DFT results

HSE06-D3(BJ)//r²SCAN+rVV10 run on bare Si(100), with buckled dimers (p(2×2)), etch step (*Si)2(*SiBr)SiBr → the surface without it + SiBr2(g) (SiBr2 leaving, with its neighbour's Br; once the site has reacted with 1 Br2), 1.18 nm² cell (remark: r2SCAN+rVV10 missed its lab check on barriers; a higher saddle may lie on the way; for the first to leave a perfect terrace; it's only for a move to another site; the saddle covers only part of the step; the saddle may be that of another motion) finished: energy barrier = 3.62 eV, reverse barrier from the adsorbed products = 0.59 eV, largest cumulative energy rise from any state to a later one on the reaction and desorption pathway = 5.94 eV
PBEsol ΔSCF on r²SCAN+rVV10 geometries run on β-Si3N4 (0001) with surface densities of 6.0 nm⁻² for NH2 and 6.0 nm⁻² for NH, surface N atom (bonded to 2 H and Si, and to In of the adsorbate; donating 2 H bonds to N; 0.1 Å below the adsorbate-free surface's top heavy atom) beside intact adsorbed InCl3, at a coverage of 0.67/nm² (remark: its lab check passed, but had no case like this) finished: N 1s core-level binding energy (CLBE, from the surface's pre-adsorption vacuum level, aligned to one measured peak) = 402.82 eV, N 1s relative binding energy (substrate line set to zero) = 2.27 eV
rev-vdW-DF2 run on the reaction Mo(HN(CH3)2)(NH2)* → Mo(NH2)* + HN(CH3)2* on Mo/N-terminated β-Mo2N(001) (remark: this method missed its lab check) finished: forward barrier Ea,fwd, referenced to the adsorbed reactant = 0.68 eV
ωB97M-V//PBE0-D3(BJ) run on gas-phase reaction Ru(Me-amd)2(CO)2 → Ru(Me-amd)(CH3)(CO)2 + CH3NCNCH3, Me-amd: N,N'-dimethylacetamidinate (remark: not checked against measurements) finished: enthalpy change for the reaction at 298 K = 210.5 kJ mol⁻¹